NOCl (#62); rVV10; formation energy from the elements -0.17 eV/atom
ordered Au2Si0.25Ge0.75S3 (#1); r2SCAN; hole eff. mass (directional harmonic avg.) 1.143 m_0
Al2YLaO6 (#123); PBEsol; formation energy from the elements -3.39 eV/atom
C5RuSe5 (#15), at 8 GPa; LDA; electron effective mass m* 0.70 m_0